YCuZnGa2 intermetallic in I-4m2; r²SCAN; real permittivity ε′ at 633 nm: -0.97; optical dielectric constant (imaginary part, 633 nm): 14
TlIBr5 in P-1; r2SCAN+rVV10; shortest Tl–Br bond length: 2.51 Å; shortest I–Br bond length: 2.69 Å
KCsGeSe2S in C2/m; r2SCAN+rVV10; effective hole mass parallel to b: 1.0 m₀; m_h at 4° to the (001) plane normal: 3.1 m₀; m* of holes at 4° from the a-axis: 8.3 m₀
C3H7KN8O4 in P-1; r2SCAN+rVV10; electron effective mass m*: 24.00 m₀
Bi4Nb2O11 in P-1; r²SCAN; elastic stiffness C11: 152 GPa; elastic stiffness C12: 56.8 GPa; elastic stiffness C13: 45.2 GPa; elastic stiffness C22: 195 GPa; elastic stiffness C23: 49.5 GPa; elastic stiffness C33: 109 GPa
Ba2Ru3O9 (barium ruthenium oxide) in I23; r²SCAN; maximum integrated spin magnetization within an atomic sphere: 1.29 μ_B
Sc4Pt2AgGa intermetallic in R-3m; r²SCAN; 4s-projected electron count per Ga site in the occupied bands: 1.3; band center ε_4s − E_F of occupied Ga states: -6.67 eV; 4p-projected electron count per Ga site in the occupied bands: 2.7; band center ε_4p − E_F of occupied Ga states: -2.58 eV
YRh5As2 (yttrium rhodium arsenide) in Immm; r²SCAN; modulus of rigidity: 74.5 GPa; modulus of elasticity: 197 GPa; Poisson's ratio: 0.32; mass density: 9.67 g/cm³; bulk modulus under hydrostatic loading: 183 GPa; A^U: 0.59
Ra2Mg3H10 (radium magnesium hydride) in C2/m; r²SCAN; Bader volume averaged over Ra sites: 29.4 Å³; Bader volume averaged over Mg sites: 5.9 Å³; Bader volume averaged over H sites: 12.5 Å³
La2Pt3AuAs4 (lanthanum platinum gold arsenide) in P-4m2; r²SCAN; 5d-projected local density of states at the Fermi level per eV per lanthanum atom: 0.34; 4f-projected local density of states at the Fermi level per eV per lanthanum atom: 0.087; 5d-projected local density of states at the Fermi level per eV per platinum atom: 0.22; 5d-projected local density of states at the Fermi level per eV per gold atom: 0.099; 4s-projected local density of states at the Fermi level per eV per arsenic atom: 0.033; 4p-projected local density of states at the Fermi level per eV per arsenic atom: 0.23
Cs2KMnI6 (cesium potassium manganese iodide) in P-3m1; r2SCAN+U+rVV10; N(E_F) with SOC: 0.25 per eV per atom
CaRh2GeSi in I4mm; r²SCAN; 3d-projected local density of states at the Fermi level per eV per calcium atom: 0.21; 4d-projected local density of states at the Fermi level per eV per rhodium atom: 0.26; 4s-projected local density of states at the Fermi level per eV per germanium atom: 0.030; 4p-projected local density of states at the Fermi level per eV per germanium atom: 0.23; 3p-projected local density of states at the Fermi level per eV per silicon atom: 0.18
V2Ca3O3S4 in P6_3; r²SCAN; Bader volume averaged over Ca sites: 13.1 Å³; Bader volume averaged over V sites: 8.5 Å³; Bader volume averaged over O sites: 15.4 Å³; Bader volume averaged over S sites: 27.9 Å³
LiFeCr4O8 in F-43m; r2SCAN+U; E_VBM − E_VBM(opposite spin): 0.33 eV; width of the fully spin-polarized energy window above the CBM: 1.44 eV
Y2GeSb in Cmcm; r2SCAN+rVV10; Ge–Ge nearest-neighbor distance: 2.86 Å; shortest Y–Sb bond length: 2.97 Å
TlSbTeSe in R3m; r2SCAN+rVV10; 6s-projected electron count per Tl site in the occupied bands: 1.9; Tl 6s-band center vs. VBM (occupied states): -5.34 eV; 6p-projected electron count per Tl site in the occupied bands: 1.1; 5s-projected electron count per Sb site in the occupied bands: 1.9; Sb 5s-band center vs. VBM (occupied states): -8.85 eV; 5p-projected electron count per Sb site in the occupied bands: 2.6
Rb3Ga2F9 (rubidium gallium fluoride) in P6_3/mmc; r²SCAN; 4p-projected electron count per Rb site in the occupied bands: 6.0; Rb 4p-band center vs. VBM (occupied states): -6.45 eV; 4s-projected electron count per Ga site in the occupied bands: 0.4; Ga 4s-band center vs. VBM (occupied states): -4.47 eV; 4p-projected electron count per Ga site in the occupied bands: 0.6; Ga 4p-band center vs. VBM (occupied states): -2.62 eV
GdRbP2S6 in P-1; r2SCAN+rVV10; shortest P–S bond length: 2.01 Å; shortest Gd–S bond length: 2.82 Å; shortest Rb–S bond length: 3.20 Å
La2MgN2Cl2 in I4/mmm; r2SCAN shifted to the HSE06 gap; static refractive index n(0): 2.32; ε_∞: 5.38; n(589 nm): 2.45; birefringence in the long-wavelength limit: 0.077; Δn at 589 nm: 0.073; direct absorption edge (α = 1 μm⁻¹): 2.71 eV
SrLaMg2 intermetallic in P4/mmm; r²SCAN (remark: metallic, and in good metals electrons carry most of the heat); electronic thermal conductivity at 300 K from the Wiedemann–Franz law (PBEsol): 14 W/m·K; ratio of bulk to shear moduli (K/G): 1.44; longitudinal wave velocity: 3.91 km s⁻¹; transverse speed of sound: 2.35 km s⁻¹; Debye-averaged speed of sound: 2.60 km s⁻¹; θ_D: 239 K; theoretical minimum κ_L: 0.46 W/m·K
CsLuTe2 (cesium lutetium telluride) in P6_3/mmc; r2SCAN shifted to the HSE06 gap with spin–orbit coupling; index of refraction at 589 nm for light polarized perpendicular to the c-axis: 2.84; n_c(589 nm): 2.66
Hf2MnRu in Fm-3m; r²SCAN; formation energy: -0.40 eV atom⁻¹
gamma-Zn3P2O8 in P2_1/c; r²SCAN; rate of change of the band gap with pressure: 21.6 meV/GPa; calculated hydrostatic deformation potential of the gap (dE_g/dlnV): -1.59 eV; calculated derivative of the smallest direct gap with respect to ln V: -2.57 eV; bulk modulus under hydrostatic loading: 73.8 GPa
Ni2PtP (nickel platinum phosphide) in Cmcm; r²SCAN; elastic stiffness C44: 55.3 GPa; elastic stiffness C55: 95.4 GPa; elastic stiffness C66: 83.7 GPa